Formula; Symmetry; System; Theory; Remark; Result
C15 CsBi2; -; r²SCAN geometry; LAK; without dispersion, so weakly bound layers or chains may lie too far apart; ρλ at constant λ 15.2 ×10⁻¹⁶ Ω m²
β-LiPb; -; -; TASK; "not checked against measurements; the lattice has imaginary phonons at 295 K in one or more functionals"; ρλ at constant λ 8.25 ×10⁻¹⁶ Ω m²
Heusler ScPd2In; Fm-3m; r²SCAN geometry; GGA-PBEsol; the lattice has imaginary phonons at 295 K in one or more functionals; ρλ at constant λ 9.98 ×10⁻¹⁶ Ω m²
Ti2SnC MAX phase; P63/mmc; r2SCAN structure; r²SCAN; -; "a-axis ρ₀λ figure of merit in the constant-mean-free-path approximation 10.4 ×10⁻¹⁶ Ω m²; c-axis ρ₀λ figure of merit in the constant-mean-free-path approximation 26.9 ×10⁻¹⁶ Ω m²; ratio λ/⟨σ⟩ of mean free path to direction-averaged conductivity (constant λ) 13.1 ×10⁻¹⁶ Ω m²"
LaTiGe3; P6_3/mmc; r²SCAN geometry; GGA-PBEsol; -; "a-axis ρ₀λ figure of merit in the constant-mean-free-path approximation 36.4 ×10⁻¹⁶ Ω m²; c-axis ρ₀λ figure of merit in the constant-mean-free-path approximation 32.1 ×10⁻¹⁶ Ω m²; ratio λ/⟨σ⟩ of mean free path to direction-averaged conductivity (constant λ) 34.9 ×10⁻¹⁶ Ω m²"
L21 Pd2ZrAl; -; -; LAK; "not checked against measurements; the lattice has imaginary phonons at 295 K in one or more functionals"; ρλ at constant λ 11.7 ×10⁻¹⁶ Ω m²
LiCaPb; P-6m2; r2SCAN structure; HSE; -; "a-axis ρ₀λ figure of merit in the constant-mean-free-path approximation 33.8 ×10⁻¹⁶ Ω m²; c-axis ρ₀λ figure of merit in the constant-mean-free-path approximation 36.8 ×10⁻¹⁶ Ω m²; ratio λ/⟨σ⟩ of mean free path to direction-averaged conductivity (constant λ) 34.7 ×10⁻¹⁶ Ω m²"
Pd5CdP; P4/mmm; r²SCAN geometry; LAK; -; "a-axis ρ₀λ figure of merit in the constant-mean-free-path approximation 17.6 ×10⁻¹⁶ Ω m²; c-axis ρ₀λ figure of merit in the constant-mean-free-path approximation 13.5 ×10⁻¹⁶ Ω m²; ratio λ/⟨σ⟩ of mean free path to direction-averaged conductivity (constant λ) 16.0 ×10⁻¹⁶ Ω m²"
Bi2Nb3S6; P63/mcm; r2SCAN structure; HSE; -; "a-axis ρ₀λ figure of merit in the constant-mean-free-path approximation 28.2 ×10⁻¹⁶ Ω m²; c-axis ρ₀λ figure of merit in the constant-mean-free-path approximation 56.7 ×10⁻¹⁶ Ω m²; ratio λ/⟨σ⟩ of mean free path to direction-averaged conductivity (constant λ) 33.8 ×10⁻¹⁶ Ω m²"
Zr5Sb3Se; P6_3/mcm; r²SCAN geometry; LAK; -; "a-axis ρ₀λ figure of merit in the constant-mean-free-path approximation 26.2 ×10⁻¹⁶ Ω m²; c-axis ρ₀λ figure of merit in the constant-mean-free-path approximation 14.8 ×10⁻¹⁶ Ω m²; ratio λ/⟨σ⟩ of mean free path to direction-averaged conductivity (constant λ) 20.8 ×10⁻¹⁶ Ω m²"
Au2HfAl; Fm-3m; r²SCAN geometry; r²SCAN; the lattice has imaginary phonons at 295 K in one or more functionals; ρλ at constant λ 13.6 ×10⁻¹⁶ Ω m²
YCu2Si2; I4/mmm; r²SCAN geometry; r²SCAN; -; "a-axis ρ₀λ figure of merit in the constant-mean-free-path approximation 17.2 ×10⁻¹⁶ Ω m²; c-axis ρ₀λ figure of merit in the constant-mean-free-path approximation 14.2 ×10⁻¹⁶ Ω m²; ratio λ/⟨σ⟩ of mean free path to direction-averaged conductivity (constant λ) 16.0 ×10⁻¹⁶ Ω m²"
Re3N; P-6m2; r²SCAN geometry; HSE; -; "a-axis ρ₀λ figure of merit in the constant-mean-free-path approximation 10.8 ×10⁻¹⁶ Ω m²; c-axis ρ₀λ figure of merit in the constant-mean-free-path approximation 6.30 ×10⁻¹⁶ Ω m²; ratio λ/⟨σ⟩ of mean free path to direction-averaged conductivity (constant λ) 8.72 ×10⁻¹⁶ Ω m²"
ScPtP; Pnma; r2SCAN structure, axes b < a < c; r2SCAN + spin-orbit coupling; its Fermi surface is small, so slight doping could change this greatly; "a-axis ρ₀λ figure of merit in the constant-mean-free-path approximation 196 ×10⁻¹⁶ Ω m²; ρλ along the b axis at constant λ 150 ×10⁻¹⁶ Ω m²; c-axis ρ₀λ figure of merit in the constant-mean-free-path approximation 203 ×10⁻¹⁶ Ω m²; ratio λ/⟨σ⟩ of mean free path to direction-averaged conductivity (constant λ) 180 ×10⁻¹⁶ Ω m²"
RuSn2; I4/mcm; r²SCAN geometry; r²SCAN; -; "a-axis ρ₀λ figure of merit in the constant-mean-free-path approximation 10.0 ×10⁻¹⁶ Ω m²; c-axis ρ₀λ figure of merit in the constant-mean-free-path approximation 13.5 ×10⁻¹⁶ Ω m²; ratio λ/⟨σ⟩ of mean free path to direction-averaged conductivity (constant λ) 11.0 ×10⁻¹⁶ Ω m²"
SrCu2As2; I4/mmm; r²SCAN geometry; LAK; -; "a-axis ρ₀λ figure of merit in the constant-mean-free-path approximation 18.6 ×10⁻¹⁶ Ω m²; c-axis ρ₀λ figure of merit in the constant-mean-free-path approximation 25.1 ×10⁻¹⁶ Ω m²; ratio λ/⟨σ⟩ of mean free path to direction-averaged conductivity (constant λ) 20.3 ×10⁻¹⁶ Ω m²"
Mg3Au; P-3c1; r²SCAN geometry; r2SCAN + spin-orbit coupling; -; "a-axis ρ₀λ figure of merit in the constant-mean-free-path approximation 16.6 ×10⁻¹⁶ Ω m²; c-axis ρ₀λ figure of merit in the constant-mean-free-path approximation 21.8 ×10⁻¹⁶ Ω m²; ratio λ/⟨σ⟩ of mean free path to direction-averaged conductivity (constant λ) 18.0 ×10⁻¹⁶ Ω m²"
Y3Rh2Si3; Cmcm; r2SCAN structure, axes a < b < c; r²SCAN; -; "a-axis ρ₀λ figure of merit in the constant-mean-free-path approximation 19.4 ×10⁻¹⁶ Ω m²; ρλ along the b axis at constant λ 33.3 ×10⁻¹⁶ Ω m²; c-axis ρ₀λ figure of merit in the constant-mean-free-path approximation 38.1 ×10⁻¹⁶ Ω m²; ratio λ/⟨σ⟩ of mean free path to direction-averaged conductivity (constant λ) 27.8 ×10⁻¹⁶ Ω m²"
platinum(II,IV) oxide (Pt3O4); Pm-3n; r²SCAN geometry; r²SCAN; -; ρλ at constant λ 16.7 ×10⁻¹⁶ Ω m²
La3ZrSb5; P6_3/mcm; r²SCAN geometry; r²SCAN; without dispersion, so weakly bound layers or chains may lie too far apart; "a-axis ρ₀λ figure of merit in the constant-mean-free-path approximation 62.9 ×10⁻¹⁶ Ω m²; c-axis ρ₀λ figure of merit in the constant-mean-free-path approximation 19.3 ×10⁻¹⁶ Ω m²; ratio λ/⟨σ⟩ of mean free path to direction-averaged conductivity (constant λ) 35.9 ×10⁻¹⁶ Ω m²"
V2IrB2; Pnnm; r2SCAN-relaxed structure, c < a < b; GGA-PBEsol; -; "a-axis ρ₀λ figure of merit in the constant-mean-free-path approximation 20.6 ×10⁻¹⁶ Ω m²; ρλ along the b axis at constant λ 13.6 ×10⁻¹⁶ Ω m²; c-axis ρ₀λ figure of merit in the constant-mean-free-path approximation 9.58 ×10⁻¹⁶ Ω m²; ratio λ/⟨σ⟩ of mean free path to direction-averaged conductivity (constant λ) 13.3 ×10⁻¹⁶ Ω m²"
Hf2NiP; P2_1/m; geometry optimized at the r²SCAN level, axis convention b < a < c; r²SCAN; -; ratio λ/⟨σ⟩ of mean free path to direction-averaged conductivity (constant λ) 18.8 ×10⁻¹⁶ Ω m²
titanium monoboride (TiB); Pnma; r2SCAN-optimized geometry with lattice parameters b < c < a; r²SCAN; -; "a-axis ρ₀λ figure of merit in the constant-mean-free-path approximation 18.2 ×10⁻¹⁶ Ω m²; ρλ along the b axis at constant λ 6.01 ×10⁻¹⁶ Ω m²; c-axis ρ₀λ figure of merit in the constant-mean-free-path approximation 15.6 ×10⁻¹⁶ Ω m²; ratio λ/⟨σ⟩ of mean free path to direction-averaged conductivity (constant λ) 10.5 ×10⁻¹⁶ Ω m²"
LaIr4B4; P4_2/n; r²SCAN geometry; LAK; -; "a-axis ρ₀λ figure of merit in the constant-mean-free-path approximation 53.9 ×10⁻¹⁶ Ω m²; c-axis ρ₀λ figure of merit in the constant-mean-free-path approximation 15.6 ×10⁻¹⁶ Ω m²; ratio λ/⟨σ⟩ of mean free path to direction-averaged conductivity (constant λ) 29.7 ×10⁻¹⁶ Ω m²"
cubic zirconium monophosphide; -; r²SCAN geometry; r²SCAN; -; ρλ at constant λ 9.49 ×10⁻¹⁶ Ω m²
NbPS; Immm; r2SCAN structure, axes a < b < c; HSE; -; "a-axis ρ₀λ figure of merit in the constant-mean-free-path approximation 22.3 ×10⁻¹⁶ Ω m²; ρλ along the b axis at constant λ 21.5 ×10⁻¹⁶ Ω m²; c-axis ρ₀λ figure of merit in the constant-mean-free-path approximation 79.0 ×10⁻¹⁶ Ω m²; ratio λ/⟨σ⟩ of mean free path to direction-averaged conductivity (constant λ) 28.8 ×10⁻¹⁶ Ω m²"
TaMoN; P4/nmm; -; r2SCAN + spin-orbit coupling; "not checked against measurements; the lattice has imaginary phonons at 295 K in one or more functionals"; "a-axis ρ₀λ figure of merit in the constant-mean-free-path approximation 9.66 ×10⁻¹⁶ Ω m²; c-axis ρ₀λ figure of merit in the constant-mean-free-path approximation 94.1 ×10⁻¹⁶ Ω m²; ρλ averaged over directions at constant λ 13.8 ×10⁻¹⁶ Ω m²"
D019 MoRh3; -; -; LAK; not checked against measurements; "a-axis ρ₀λ figure of merit in the constant-mean-free-path approximation 9.86 ×10⁻¹⁶ Ω m²; c-axis ρ₀λ figure of merit in the constant-mean-free-path approximation 7.61 ×10⁻¹⁶ Ω m²; ρλ averaged over directions at constant λ 8.97 ×10⁻¹⁶ Ω m²"
Ca3Ni7B2; R-3m; r²SCAN geometry; r²SCAN; -; "a-axis ρ₀λ figure of merit in the constant-mean-free-path approximation 49.0 ×10⁻¹⁶ Ω m²; c-axis ρ₀λ figure of merit in the constant-mean-free-path approximation 23.0 ×10⁻¹⁶ Ω m²; ratio λ/⟨σ⟩ of mean free path to direction-averaged conductivity (constant λ) 35.6 ×10⁻¹⁶ Ω m²"
LuZn12; I4/mmm; r²SCAN geometry; LAK; -; "a-axis ρ₀λ figure of merit in the constant-mean-free-path approximation 20.3 ×10⁻¹⁶ Ω m²; c-axis ρ₀λ figure of merit in the constant-mean-free-path approximation 10.9 ×10⁻¹⁶ Ω m²; ratio λ/⟨σ⟩ of mean free path to direction-averaged conductivity (constant λ) 15.7 ×10⁻¹⁶ Ω m²"
AlB2-type MgB2; P6/mmm; r2SCAN structure; GGA-PBEsol; -; "a-axis ρ₀λ figure of merit in the constant-mean-free-path approximation 8.39 ×10⁻¹⁶ Ω m²; c-axis ρ₀λ figure of merit in the constant-mean-free-path approximation 10.6 ×10⁻¹⁶ Ω m²; ratio λ/⟨σ⟩ of mean free path to direction-averaged conductivity (constant λ) 9.01 ×10⁻¹⁶ Ω m²"
face-centered cubic lithium metal; -; -; GGA-PBEsol; not checked against measurements; ρλ at constant λ 9.41 ×10⁻¹⁶ Ω m²